Computed values

Crystal & Space group & Case & Functional & Result \\
\hline
L12 InAg₃ & - & +1% isotropic strain within the (110) plane & revTPSS & density of electronic states g(E) within roughly 0.2 eV on either side of the Fermi level 0.287 states/eV per atom; average electron speed at the Fermi level 12.40 10⁵ m/s; strain energy Es 1.940 meV atom⁻¹; mean in-plane stress σ∥ (positive = tensile) 1.850 GPa \\
Ni₃Mn₃SbP₂ & P6̄ & - & DFT (r2SCAN) & density of electronic states g(E) within roughly 0.2 eV on either side of the Fermi level 0.561 states/eV per atom; spin polarization around the Fermi energy -15.26 %; maximum local spin moment 3.373 μB \\
MoReO₆ & P4/mmm & -1% isotropic strain within the (001) plane & DFT (LDA) & density of electronic states g(E) within roughly 0.2 eV on either side of the Fermi level 0.149 states/eV per atom; strain energy Es 6.278 meV atom⁻¹; mean in-plane stress σ∥ (positive = tensile) -7.677 GPa \\
Al3B5Ge & Amm2 & - & r2SCAN+D3(BJ) & density of electronic states g(E) within roughly 0.2 eV on either side of the Fermi level 0.181 states/eV per atom \\